Simulation summary

## ordered GeSe<sub>0.5</sub>Te<sub>0.5</sub>, 2D form, bilayer, parallel stacking, Se over Ge
mTASK results
computed band gap: 0.0 eV